{"formula": "amorphous SiO2 with 4.1 OH per 100 Å² of surface", "case": "reaction O-[C4H12NSi]* + Ru(EtCp)(NC4H4) → O-Ru(NC4H4)* + [C4H12NSi]EtCp (Ru(EtCp)(NC4H4) = (ethylcyclopentadienyl)(pyrrolyl)ruthenium) at a full inhibitor layer of bis(dimethylamino)dimethylsilane (bound by SiMe2(NMe2)2 + H* → SiC4H12N* + C2H7N; 2.1 per nm²), less one molecule per cell,, 1.45 nm² periodic slab, gas held at 10 Pa", "xc": "transition-state theory on optB88-vdW//r²SCAN+rVV10", "remark": "not checked against measurements; from a constrained structure, not a true saddle; one patch of a glass that a learned potential made; the reference layer relaxed to a lower form; the slab has a lower form; with estimated vibrations", "log10 of the rate constant of the reaction from the adsorbed state in s⁻¹ (250 °C)": -35.5}